{"compound": "substrate-free GeO2 film (tetragonal rutile, P42/mnm) with (110) orientation and 6 layers of cations", "system": "2×1 cell with bare faces: 1 Hf substituted for Ge, 36 Å² cell, dopants in the central layers", "method": "r²SCAN+rVV10", "remark": "not checked against measurements; the k-mesh can miss a band edge", "ionization energy of the surface with the higher vacuum level [eV]": 8.19, "ionization energy of the surface with the lower vacuum level [eV]": 8.16, "electron affinity referenced to the higher of the slab's two vacuum levels [eV]": 6.01, "lower-vacuum-level-side electron affinity [eV]": 5.98, "theoretical VBM–CBM gap (counting any surface states) [eV]": 2.18}
{"compound": "isolated slab with 6 metal-atom layers built from bulk P21/c ZrO2 in the (001) orientation", "system": "2×1 surface cell, unpassivated surfaces, 2 Dy_Zr and 1 V_O per 54 Å² supercell, dopants in the first (outermost) cation layer", "method": "one-shot HSE06 on r²SCAN+rVV10 orbitals and geometries", "remark": "not checked against measurements; the k-mesh can miss a band edge; 4f levels left out", "ionization energy (IE) on the side nearer the dopant atoms [eV]": 7.45, "ionization potential on the side away from the dopants [eV]": 8.57, "EA (surface nearest the dopants) [eV]": 2.28, "electron affinity (EA) at the face farther from the dopants [eV]": 3.40, "theoretical VBM–CBM gap (counting any surface states) [eV]": 5.17}
{"compound": "freestanding (010)-oriented film of θ-phase Al2O3 (C2/m, 9 cation layers thick)", "system": "11.8 x 2.9 x 5.6 Å reference cell for hkl, uncovered surfaces", "method": "one-shot HSE06 on r²SCAN+rVV10 orbitals and geometries", "remark": "not checked against measurements; the k-mesh can miss a band edge", "E_vac − E_VBM averaged over both surfaces [eV]": 8.13, "χ (mean of both faces) [eV]": 3.40, "theoretical VBM–CBM gap (counting any surface states) [eV]": 4.73}
{"compound": "isolated slab with 6 metal-atom layers built from bulk P21/c Hf0.5Zr0.5O2 in the (111) orientation", "system": "layer-ordered Hf/Zr, no adsorbates, 2 Gd on Hf sites with 1 O vacancy per 49 Å² cell, dopants in the middle layers", "method": "one-shot HSE06 on r²SCAN+rVV10 orbitals and geometries", "remark": "not checked against measurements; the k-mesh can miss a band edge; 4f levels left out", "ionization energy of the surface with the higher vacuum level [eV]": 7.87, "ionization energy of the surface with the lower vacuum level [eV]": 7.64, "electron affinity referenced to the higher of the slab's two vacuum levels [eV]": 2.67, "lower-vacuum-level-side electron affinity [eV]": 2.44, "theoretical VBM–CBM gap (counting any surface states) [eV]": 5.20}
{"compound": "isolated slab with 6 metal-atom layers built from bulk P21/c Hf0.5Zr0.5O2 in the (-111) orientation", "system": "Hf/Zr alternate-plane ordering, clean, 2 Sm-for-Hf substitution and 1 V_O per 44 Å² surface unit cell, dopants in the surface cation plane", "method": "one-shot HSE06 on r²SCAN+rVV10 orbitals and geometries", "remark": "not checked against measurements; the k-mesh can miss a band edge; 4f levels left out", "ionization energy (IE) on the side nearer the dopant atoms [eV]": 6.32, "ionization potential on the side away from the dopants [eV]": 7.59, "EA (surface nearest the dopants) [eV]": 1.43, "electron affinity (EA) at the face farther from the dopants [eV]": 2.69, "theoretical VBM–CBM gap (counting any surface states) [eV]": 4.89}
{"compound": "isolated slab of 10 cation layers cleaved from bulk α-Ga2O3 (corundum, R-3c) along the (10-10) plane", "system": "5.0 x 5.0 x 13.4 Å reference cell for hkl, uncovered surfaces", "method": "one-shot HSE06 on r²SCAN+rVV10 orbitals and geometries", "remark": "not checked against measurements; the k-mesh can miss a band edge", "E_vac − E_VBM averaged over both surfaces [eV]": 8.14, "χ (mean of both faces) [eV]": 4.24, "theoretical VBM–CBM gap (counting any surface states) [eV]": 3.90}
{"compound": "slab model of the orthorhombic Pca21 ZrO2 (100) surface (free-standing, 6 cation layers)", "system": "polar axis [001], bare (1×2) slab, 1 Be on Zr sites and 1 oxygen vacancy per 51 Å², dopants in the 2nd cation layer", "method": "r²SCAN+rVV10", "remark": "not checked against measurements; the k-mesh can miss a band edge", "ionization energy (IE) on the side nearer the dopant atoms [eV]": 7.83, "ionization potential on the side away from the dopants [eV]": 7.58, "EA (surface nearest the dopants) [eV]": 3.82, "electron affinity (EA) at the face farther from the dopants [eV]": 3.57, "theoretical VBM–CBM gap (counting any surface states) [eV]": 4.01}
{"compound": "isolated slab with 6 metal-atom layers built from bulk P21/c HfO2 in the (001) orientation", "system": "(2×1) surface supercell, unpassivated, 1 Ca_Hf + 1 V_O per 53 Å², dopants in the central layers", "method": "one-shot HSE06 on r²SCAN+rVV10 orbitals and geometries", "remark": "not checked against measurements; the k-mesh can miss a band edge", "ionization energy of the surface with the higher vacuum level [eV]": 8.18, "ionization energy of the surface with the lower vacuum level [eV]": 7.90, "electron affinity referenced to the higher of the slab's two vacuum levels [eV]": 3.23, "lower-vacuum-level-side electron affinity [eV]": 2.95, "theoretical VBM–CBM gap (counting any surface states) [eV]": 4.95}
{"compound": "unsupported 5-cation-layer slab model of the (111) surface of cubic fluorite CeO2 (Fm-3m)", "system": "surface oxygen replaced by fluorine (2 F per O), 3 O exchanged per side per 51 Å²", "method": "one-shot HSE06 on r²SCAN+rVV10 orbitals and geometries", "remark": "this method missed its lab check; the k-mesh can miss a band edge", "ionization energy from the bulk VBM averaged over both surfaces [eV]": 8.24}
{"compound": "a free-standing (101) film of 3 cation layers cut from rutile (P42/mnm) SnO2", "system": "bare", "method": "HSE06 on r²SCAN+rVV10 geometries", "remark": "not checked against measurements; the k-mesh can miss a band edge", "E_vac − E_VBM averaged over both surfaces [eV]": 8.28, "χ (mean of both faces) [eV]": 5.98, "theoretical VBM–CBM gap (counting any surface states) [eV]": 2.30}
{"compound": "isolated slab with 6 metal-atom layers built from bulk P21/c Hf0.5Zr0.5O2 in the (-111) orientation", "system": "Hf/Zr alternate-plane ordering, clean, 2 Ga-for-Hf substitution and 1 V_O per 44 Å² surface unit cell, dopants in the surface cation plane", "method": "one-shot HSE06 on r²SCAN+rVV10 orbitals and geometries", "remark": "not checked against measurements; the k-mesh can miss a band edge", "ionization energy (IE) on the side nearer the dopant atoms [eV]": 7.74, "ionization potential on the side away from the dopants [eV]": 7.59, "EA (surface nearest the dopants) [eV]": 2.64, "electron affinity (EA) at the face farther from the dopants [eV]": 2.49, "theoretical VBM–CBM gap (counting any surface states) [eV]": 5.10}
{"compound": "slab model of the orthorhombic Pca21 ZrO2 (011) surface (free-standing, 8 cation layers)", "system": "polar axis: c, adsorbates: none", "method": "one-shot HSE06 on r²SCAN+rVV10 orbitals and geometries", "remark": "not checked against measurements; it may have no barrier to the lower form; only metastable; the k-mesh can miss a band edge", "ionisation energy EI on the P+ side [eV]": 5.49, "ionisation energy at the polarisation's negative face [eV]": 7.20, "electron affinity χ of the positively poled surface [eV]": 1.50, "E_vac − E_CBM at the negative polar face [eV]": 3.20, "theoretical VBM–CBM gap (counting any surface states) [eV]": 3.99}
{"compound": "slab model of the orthorhombic Pca21 ZrO2 (010) surface (free-standing, 6 cation layers)", "system": "polar axis c, 2×1 cell, bare, 1 Al for Zr and 1 interstitial H per 54 Å² cell, dopants in the second cation layer", "method": "one-shot HSE06 on r²SCAN+rVV10 orbitals and geometries", "remark": "not checked against measurements; the k-mesh can miss a band edge", "ionization energy (IE) on the side nearer the dopant atoms [eV]": 8.61, "ionization potential on the side away from the dopants [eV]": 8.78, "EA (surface nearest the dopants) [eV]": 3.71, "electron affinity (EA) at the face farther from the dopants [eV]": 3.88, "theoretical VBM–CBM gap (counting any surface states) [eV]": 4.89}
{"compound": "slab model of the orthorhombic Pca21 HfO2 (100) surface (free-standing, 6 cation layers)", "system": "polar axis c, 1×2 cell, bare, doped with 1 N for O and 1 F for O per 51 Å² cell, dopants in the outermost cation layer", "method": "r²SCAN+rVV10", "remark": "not checked against measurements; the k-mesh can miss a band edge", "ionization energy (IE) on the side nearer the dopant atoms [eV]": 7.16, "ionization potential on the side away from the dopants [eV]": 7.64, "EA (surface nearest the dopants) [eV]": 3.12, "electron affinity (EA) at the face farther from the dopants [eV]": 3.61, "theoretical VBM–CBM gap (counting any surface states) [eV]": 4.03}
{"compound": "free-standing Hf0.5Zr0.5O2 slab (parent phase: tetragonal P42/nmc, orientation: (101), cation layers: 6)", "system": "indexed on a 3.6 × 3.6 × 5.2 Å cell, Hf and Zr in alternate planes, with 2 H2O taken up on each face, doped with 1 Ge for Hf per 45 Å² cell, dopants in the middle layers", "method": "r²SCAN+rVV10", "remark": "not checked against measurements; sensitive to the arrangement of H; the k-mesh can miss a band edge", "ionisation energy at the face with the higher vacuum level before doping [eV]": 6.89, "E_vac − E_VBM at the face with the lower vacuum level before doping [eV]": 6.68, "electron affinity of the surface that had the higher vacuum level before doping [eV]": 2.46, "electron affinity of the surface that had the lower vacuum level before doping [eV]": 2.25, "theoretical VBM–CBM gap (counting any surface states) [eV]": 4.43}
{"compound": "a free-standing (100) film of 12 cation layers cut from tetragonal (P42/nmc) Hf0.5Zr0.5O2", "system": "indexed on a 3.6 × 3.6 × 5.2 Å cell, Hf and Zr in alternate planes, bare", "method": "r²SCAN+rVV10", "remark": "not checked against measurements; the k-mesh can miss a band edge", "E_vac − E_VBM averaged over both surfaces [eV]": 5.89, "χ (mean of both faces) [eV]": 1.90, "theoretical VBM–CBM gap (counting any surface states) [eV]": 3.98}